DFT results

Compound	Space group	Case	Theory	Remark	Result
Ti$_{3}$VSi$_{8}$	C222, no. 21	under biaxial strain of -2% in the (001) plane	PBEsol	-	density of states within about 0.4 eV of the Fermi level 0.283 states/eV per atom; energy relative to the unstrained cell 14.20 meV/atom; mean in-plane stress, positive in tension -8.808 GPa
Chevrel-phase Mo$_{6}$InSe$_{8}$	-	under biaxial strain of -1% in the (0001) plane	PBEsol	-	density of states within about 0.4 eV of the Fermi level 0.530 states/eV per atom; energy relative to the unstrained cell 1.364 meV/atom; mean in-plane stress, positive in tension -1.011 GPa
NbWMo$_{2}$Se$_{8}$	P-6m2, no. 187	-	GFN1-xTB (tight binding)	doubtful: it relaxed to a cell whose proportions differ from the given one's by over 8%	density of states within about 0.4 eV of the Fermi level 0.338 states/eV per atom
NbSiO4	I41md	-	AM05	doubtful: a missing or small moment may come from starting with too little spin, or none	density of states within about 0.4 eV of the Fermi level 0.390 states/eV per atom
Ca$_{3}$NbO$_{4}$	Pm-3m, no. 221	-	PW91+U	doubtful	density of states within about 0.4 eV of the Fermi level 0.389 states/eV per atom
TaNb3O8	Cmmm	-	r2SCAN	-	density of states within about 0.4 eV of the Fermi level 0.343 states/eV per atom
LaCu$_{4}$Al$_{8}$	I4/mmm, no. 139	-	r2SCAN	-	density of states within about 0.4 eV of the Fermi level 0.259 states/eV per atom
Ta4Co6RhCu	Cm	-	vdW-DF	-	density of states within about 0.4 eV of the Fermi level 1.279 states/eV per atom; spin polarisation near the Fermi level -7.56 %; largest spin moment on one atom 0.842 μB
TiVO$_{4}$	Pmc2$_{1}$, no. 26	under biaxial strain of +2% in the (001) plane	PBEsol	-	density of states within about 0.4 eV of the Fermi level 0.232 states/eV per atom; spin polarisation near the Fermi level 72.35 %; largest spin moment on one atom 0.984 μB
AlB2As3	R32	-	PBE+D3	-	density of states within about 0.4 eV of the Fermi level 0.329 states/eV per atom
VW$_{2}$CN$_{2}$	P3m1, no. 156	at a pressure of 2 GPa	PBE	-	density of states within about 0.4 eV of the Fermi level 0.552 states/eV per atom
ZrMoIr2Si2	Pmc21	at 2 GPa	PBEsol	-	density of states within about 0.4 eV of the Fermi level 0.492 states/eV per atom
Zr$_{5}$HfN$_{6}$	Pmmm, no. 47	-	PBE	-	density of states within about 0.4 eV of the Fermi level 0.311 states/eV per atom
HfW$_{3}$C$_{2}$	P6$_{3}$/mmc, no. 194	under biaxial strain of +1% in the (0001) plane	PBEsol	-	density of states within about 0.4 eV of the Fermi level 0.746 states/eV per atom; energy relative to the unstrained cell 3.225 meV/atom; mean in-plane stress, positive in tension 4.112 GPa
Ti$_{5}$TaAl$_{2}$C$_{4}$	P3m1, no. 156	under biaxial strain of +2.4% in the (0001) plane	r2SCAN	-	density of states within about 0.4 eV of the Fermi level 0.301 states/eV per atom; energy relative to the unstrained cell 18.00 meV/atom; mean in-plane stress, positive in tension 9.263 GPa
In$_{6}$GaTe$_{6}$Se	R3m, no. 160	under biaxial strain of -1% in the (0001) plane	PBEsol	-	density of states within about 0.4 eV of the Fermi level 0.397 states/eV per atom; mean in-plane stress, positive in tension -0.680 GPa
TiCoSi	Pnma, no. 62	-	WC	-	density of states within about 0.4 eV of the Fermi level 0.769 states/eV per atom
WTaCN	Pm, no. 6	-	PBEsol	-	density of states within about 0.4 eV of the Fermi level 0.284 states/eV per atom
Cu2SnS3	Cm	Cm order	LAK	-	density of states within about 0.4 eV of the Fermi level 0.315 states/eV per atom
Cr$_{2}$MnP$_{3}$	P-3m1, no. 164	-	PBEsol	doubtful	density of states within about 0.4 eV of the Fermi level 0.676 states/eV per atom
Mo3ReS8	#187	at 2 gigapascals	optB88-vdW	-	density of states within about 0.4 eV of the Fermi level 0.250 states/eV per atom
ordered W$_{0.5}$Mo$_{0.5}$N	P-6m2, no. 187	-	PBEsol	-	density of states within about 0.4 eV of the Fermi level 0.383 states/eV per atom; energy relative to the P3m1 order with 6% unlike pairs -2.579 meV/atom
KNb$_{4}$O$_{5}$F	P4/mmm, no. 123	under +3.6% shear between [100] and [001]	PBEsol	-	density of states within about 0.4 eV of the Fermi level 0.238 states/eV per atom; energy relative to the unstrained cell 2.914 meV/atom; shear stress 1.998 GPa
MnPO$_{4}$ (manganese(III) phosphate)	Cmcm, no. 63	under biaxial strain of +2% in the (001) plane	r2SCAN	-	density of states within about 0.4 eV of the Fermi level 0.077 states/eV per atom; spin polarisation near the Fermi level 100 %; largest spin moment on one atom 3.767 μB
Ta4Co7Cu	C2/m	-0.5% biaxial strain in the (100) plane	PBEsol	-	density of states within about 0.4 eV of the Fermi level 1.345 states/eV per atom; energy relative to the unstrained cell 1.115 meV/atom; mean in-plane stress, positive in tension -2.606 GPa
ThB12	Fm-3m	at 5 GPa	r2SCAN+rVV10	-	density of states within about 0.4 eV of the Fermi level 0.120 states/eV per atom
CoAgCu	P3m1, no. 156	under biaxial strain of -3% in the (0001) plane	PBEsol	-	density of states within about 0.4 eV of the Fermi level 0.790 states/eV per atom; largest spin moment on one atom 1.721 μB
SnReS$_{2}$Se$_{2}$	P3m1, no. 156	under biaxial strain of -3% in the (0001) plane	PBE	-	density of states within about 0.4 eV of the Fermi level 0.543 states/eV per atom
LaNi$_{2}$Zn	P6$_{3}$/mmc, no. 194	-	PBE	-	density of states within about 0.4 eV of the Fermi level 0.619 states/eV per atom
Zr$_{10}$SiAsSb$_{6}$	P-31m, no. 162	-1% [0001] uniaxial strain	LDA	-	density of states within about 0.4 eV of the Fermi level 0.491 states/eV per atom; energy relative to the unstrained cell 1.156 meV/atom; uniaxial stress, positive in tension -1.915 GPa
Al2NAs	P3m1	-	PBE+D3(BJ)	doubtful: it relaxed to a cell whose proportions differ from the given one's by over 8%	density of states within about 0.4 eV of the Fermi level 0.333 states/eV per atom
TaP4	P4/mmm	-	PBE	-	density of states within about 0.4 eV of the Fermi level 0.377 states/eV per atom